Computed values

GFN1-xTB (tight binding) run on 3R-WS2 (space group R3m) (remark: doubtful: it relaxed to a cell whose proportions differ from the given one's by over 8%) finished: calculated bandgap energy = 1.8 eV; vs experiment: optical gap 2.07 eV (3R)
r2SCAN meta-GGA run on rhombohedral dimolybdenum trioxide (space group R-3c, rhombohedral), +1% uniaxial strain along [11-20] finished: calculated bandgap energy = 0.0 eV
HSE06 hybrid DFT run on rhombohedral BTe (space group R3m, rhombohedral) finished: calculated bandgap energy = 2.0 eV
WC run on ZnCdInPN4 (space group Pc) finished: calculated bandgap energy = 0.8 eV
PBEsol+DMFT run on hexagonal Ru2Co (space group P6_3/mmc, hexagonal), on the lattice of Fe2Co finished: calculated bandgap energy = 0.0 eV
RS-DDH run on orthorhombic In3GaP2As2 (space group Amm2, orthorhombic), +3.38% shear strain between [100] and [010] finished: calculated bandgap energy = 0.6 eV
N12-SX run on hexagonal HgZnSSe (space group P6_3mc, hexagonal) finished: calculated bandgap energy = 1.3 eV
HSE06 hybrid DFT run on ScAlN2 (space group P-4m2), +2% biaxial strain in the (110) plane, other dimensions held finished: calculated bandgap energy = 3.4 eV
optB88-vdW run on monoclinic TiSn2Se6 (space group C2/m, monoclinic), -1% biaxial strain in the (001) plane finished: calculated bandgap energy = 0.0 eV
r²SCANh run on hexagonal RbLaO2 (space group P6_3/mmc, hexagonal), on the lattice of KLaO2 finished: calculated bandgap energy = 4.8 eV
HSE06 hybrid DFT run on tetragonal Al2Se2Te (space group I4_1md, tetragonal) finished: calculated bandgap energy = 3.3 eV
SOGGA run on rhombohedral Hg2Zn3S2Se3 (space group R3m, rhombohedral), on the lattice of Cd2Zn3S2Se3 finished: calculated bandgap energy = 0.0 eV